[ωB97M-V//ωB97X-D3(BJ)] the gas-phase dissociative electron attachment e⁻ + SeH(SiMe3) → Se(SiMe3)⁻ + H (remark: not checked against measurements): thermochemical threshold energy at 0 K = 0.85 eV
[B2GP-PLYP-D3(BJ)//ωB97X-D3(BJ)] gas-phase Sb(CF3)⁺ production via e⁻ + Sb(CF3)2 → Sb(CF3)⁺ + CF3 + 2e⁻ (remark: not checked against measurements): thermochemical threshold energy at 0 K = 11.13 eV
[CCSD(T)//ωB97X-D3(BJ)] the gas-phase ion-pair formation e⁻ + SnCl2I → SnClI⁺ + Cl⁻ + e⁻ (remark: not checked against measurements): thermochemical threshold energy at 0 K = 7.64 eV
[B2GP-PLYP-D3(BJ)//ωB97X-D3(BJ)] gas-phase dissociative ionization e⁻ + HfMeCl3 → HfCl3⁺ + CH3 + 2 e⁻ (remark: not checked against measurements): thermochemical threshold energy at 0 K = 11.11 eV